Q: What does optB88-vdW//rev-vdW-DF2 give for the CH2CO* → CH2* + CO* step on MnP-type RhSi(011) (setting b < a < c) with Si termination and 15.2 Si atoms nm⁻² of precoverage (supercell area of 1.58 nm²) (remark: the same calculation in rev-vdW-DF2 missed its lab check on clean surfaces' barriers; the clean surface was searched harder than the layer)?
A: The ΔETS relative to the clean surface (gas-phase reference for both) is 0.70 eV.